Task: estimate the transition-state theory on optB88-vdW//r2SCAN+rVV10 (no better than guessing on published processes) result for the initial uptake of tricarbonyl(trimethylenemethane)ruthenium after the inhibitor aniline (100 Pa; a full layer wherever it stays) on clean TiN(100) versus amorphous SiO2 with a surface OH density of 4.1 per nm² (precursor at 10 Pa) (remark: r2SCAN+rVV10 missed its lab check on sticking probabilities; first steps on ideal surfaces, not a film's selectivity; one patch of a glass that a learned potential made; the limits are for a further step that takes 1 s or no time; the reference surface relaxed to a lower form; the slab has a lower form; this approach missed its lab check on selectivity; uptake on TiN(100) is rough).
Answer: lower limit of log10 of the uptake rate on TiN(100) over that on SiO2 at 250 °C -42.1, lower limit of log10 of the uptake rate on TiN(100) over that on SiO2 at 350 °C -35.5, upper limit of log10 of the uptake rate on TiN(100) over that on SiO2 at 250 °C -39.9 and upper limit of log10 of the uptake rate on TiN(100) over that on SiO2 at 350 °C -31.6